Computed values

Cleavage along a (111) plane doped with Ag at Cu sites in Cu [Fm$\bar{3}$m, #225] (Ag in the uncleaved crystal, Ag areal density 18.09 nm⁻², i.e. 1 per 2D primitive cell, uncharged cell, interlayer spacing 2.06 Å at the cut) was studied in DFT-r2SCAN, where its Ag Bader charge equals -0.03 e, its closest Ag–Ag separation equals 2.527 angstrom and its dilation normal to the plane of the sheet equals 0.61 angstrom.
Within DFT-r2SCAN, Ag at an Zr site in a-Ni$_{50}$Zr$_{50}$ (averaged over the different sites) (remark: a learned potential made the glass) is found to have a net Bader charge of Ag of -0.69 e, a volume of the Bader basin of Ag of 19.9 Å³, an atomic magnetic moment of Ag of 0 μ_B and a shortest interatomic distance from Ag of 2.63 angstrom.
Within DFT-r2SCAN, vacancy-mediated silver diffusion in niobium nitride NbN [P$\bar{6}$m2, #187] (substitutional on the Nb site, paired with V_Nb) is found to have a QTAIM (Bader) net atomic charge of Ag at the saddle point of 0.26 e, an Ag magnetic moment at the saddle point of 0.02 μ_B, a saddle-point relaxation volume of -2.0 Å³, a minimum Ag-N distance at the transition state of 2.19 angstrom and a minimum Ag-Nb distance at the transition state of 2.53 angstrom.
Within DFT-r2SCAN, Ag at an W site in a-W$_{64}$B$_{20}$N$_{16}$ (averaged over the different sites) (remark: a learned potential made the glass) is found to have a net Bader charge of Ag of -0.17 e, a volume of the Bader basin of Ag of 14.8 Å³, an atomic magnetic moment of Ag of 0 μ_B and a shortest interatomic distance from Ag of 2.28 angstrom.